Simulation summary

Pt3TeS2Se3 (Cm), sheet, 1 layer by HSE12 (remark: doubtful) → ionization energy 5.99 eV
MgI2 (R-3m) by HISS → calculated band gap 4.93 eV
alpha-zinc phosphide (P4₂/nmc, tetragonal), Se on the Zn site (Se_Zn) (site 3 of 3), 1 out of 24 by HSE06 (remark: doubtful: it includes the strain energy of another functional's geometry) → substitution energy 1.62 eV
tetragonal Sr₂AuIn₇ (P4mm, tetragonal) by r2SCAN+rVV10 → density of states within about 0.4 eV of the Fermi level 0.282 states/eV per atom
Co2Pd3Ni (Cm), Zn substituting for Ni, 1 in 6 by MACE-MPA-0 (machine-learned potential) → substitution energy -0.77 eV
FrLuS2 (P63/mmc), (11-20) surface, 9.9 Å film by PBEsol → surface energy 0.55 J/m²
(112̄0) hexagonal HgP₂ surface (P6₃/mmc, hexagonal), film 6.6 angstroms in thickness by PBEsol (remark: doubtful) → density of states within about 0.2 eV of the Fermi level 0.381 states/eV per atom
(010) orthorhombic AuBi surface (Fddd, orthorhombic), film 9.1 angstroms in thickness by PBEsol → surface energy 0.63 J/m²